Simulation summary

non-crystalline In–Ga–Zn oxide with [In]:[Ga]:[Zn] = 3:1:2, In atom (bonded to 5 O; 2.12 Å from the defect) at an O vacancy (charge +2; the missing O was bonded to 3 In; nearest metals In at 2.1 Å, In at 2.2 Å, In at 2.6 Å, In at 2.7 Å and Zn at 3.6 Å)
functional: r2SCAN meta-GGA
remark: not checked against measurements; a learned potential made the glass; without the cell's charged background, about 0.2 eV higher per unit of positive charge; with the core hole its sign may differ
initial-state In 1s core-level binding energy shift relative to the In average in the defect-free film: 0.26 eV
initial-state chemical shift of the In 1s XPS binding energy from the same atom's defect-free value: 0.07 eV

gaseous SiOClBr, name: bromochlorooxosilicon
functional: ωB97X-D3(BJ)
Si–O interatomic distance: 1.506 Å
Si–Cl interatomic distance: 2.004 Å
Si–Br interatomic distance: 2.159 Å
Br–Si–Cl interatomic angle: 109 °
Br–Si–O interatomic angle: 126 °
Cl–Si–O interatomic angle: 126 °